Simulation summary

At the B3LYP-D4/C-PCM with 12 explicit outer waters level, aqueous [MoO3(C6H5O3)(OH)]²⁻ (octahedral, singlet, ligand bound by 1 carbonyl O and 1 phenolic O; ligand, in any protonation state: maltolate) shows an average of the Mo–O(Ar) bond lengths of 2.153 Å, an average Mo–O_carbonyl distance of 2.311 Å, an average Mo–O(oxo) bond length of 1.763 Å, a mean Mo–O(hydroxo) distance of 2.118 Å, a number of solute–outer water hydrogen bonds with the solute as donor of 1 and a number of HOH···solute hydrogen bonds from the outer waters of 8.